1. ZB GaAs, Au_Ga center, charge +1, spin 3/2, about C3v symmetry, nucleus: Au with 4 As at 2.51 to 2.53 Å, part of the defect and with the most spin: HSE06 (remark: transition-metal guests' couplings missed their lab check; the ground state is unsure; the orbital term is left out, and may be large) smallest-magnitude principal value of the ¹⁹⁷Au hyperfine tensor -49.2 MHz, ¹⁹⁷Au principal hyperfine coupling constant of intermediate magnitude -52.0 MHz, A(¹⁹⁷Au) principal value (largest in magnitude) -52.0 MHz, core-polarisation part of the ¹⁹⁷Au Fermi-contact coupling -12.8 MHz
2. diamond cubic Si, Au_Si–Li_i, charge -1, spin 1/2, about C1 symmetry, nucleus: Au with 4 Si at 2.35 to 2.44 Å and 1 Li at 2.44 Å, part of the defect, 2.44 Å from the atom with the most spin: HSE06 (remark: transition-metal guests' couplings missed their lab check; the orbital term is left out, and may be large) smallest-magnitude principal value of the ¹⁹⁷Au hyperfine tensor 14.8 MHz, ¹⁹⁷Au principal hyperfine coupling constant of intermediate magnitude -38.3 MHz, A(¹⁹⁷Au) principal value (largest in magnitude) -41.2 MHz, core-polarisation part of the ¹⁹⁷Au Fermi-contact coupling -8.72 MHz